- VO (P63/mmc), gap: HSE06, wavelength: 589, thickness: 500: r2SCAN+U with independent particles and HSE06's gap, at 589 nm sub-direct-gap refractive index n(589 nm) 2.54, birefringence at 589 nm (if below the direct band gap) 0.183
- Sr3Ca2YAlSn5O18 (P21/m), gap: HSE06, wavelength: 589, thickness: 500: r2SCAN with independent particles and HSE06's gap, at 589 nm sub-direct-gap refractive index n(589 nm) 1.95, birefringence at 589 nm (if below the direct band gap) 0.062
- ZrNbO₃N (P2₁/c, monoclinic), gap: G0W0, wavelength: 589, thickness: 500: r2SCAN with independent particles and G0W0's gap, at 589 nm sub-direct-gap refractive index n(589 nm) 2.66, birefringence at 589 nm (if below the direct band gap) 0.199
- perovskite BiInO₃ (Pna2₁, orthorhombic), gap: HSE06, wavelength: 589, thickness: 500: r2SCAN with independent particles and HSE06's gap, at 589 nm sub-direct-gap refractive index n(589 nm) 2.34, birefringence at 589 nm (if below the direct band gap) 0.074
- BaSr₆PbBe₄Ti₇O₂₆ (Cm, monoclinic), gap: HSE06, wavelength: 589, thickness: 500: r2SCAN with independent particles and HSE06's gap, at 589 nm sub-direct-gap refractive index n(589 nm) 2.25, birefringence at 589 nm (if below the direct band gap) 0.040